compound  theory  remark  Co-P distance in the transition state (breaking bond) [Å]  magnitude of the transition state's imaginary frequency (rigid slab) [cm-1]  net Bader charge on the adsorbate in the transition state [e]  zero-point correction to the forward barrier [eV]
CoH(PF2)(PF3)* fragmentation step giving CoH(PF3)* + PF2* on a CoAl(110) slab with an Al/Co mixed termination  rev-vdW-DF2  -  3.69  70  -0.97  -0.04
Co(PF3)* dissociation to Co* + PF3* over Si-terminated CoSi2(111)  rev-vdW-DF2  the barrier may be too low, as DFT didn't follow the whole path  2.84  67  -0.52  -0.03